Calculated properties

Zn4SiGeO8 (F-43m) was studied in r²SCAN, where its static k value equals 12.
Within HSE06, LuCuGa (P6$_{3}$/mmc, No. 194) is found to have an elastic-constant Debye temperature T$_{D}$ of 309.8 K.
MnFe$_{2}$Si (Fm$\bar{3}$m, No. 225) ((110) plane strained biaxially by -1.6%) was studied in PBEsol, where its density ρ equals 7.849 g/cm³, its mean nearest-neighbor separation equals 2.350 Å, its d$_{min}$(Mn–first shell) equals 2.355 Å, its first-shell Mn bond distance (max.) equals 2.393 Å and its strain perpendicular to the (110) plane equals 1.196 %.
Ru$_{3}$AlNi$_{2}$ (P3m1, No. 156) was studied in r²SCAN, where its bulk modulus equals 248 GPa.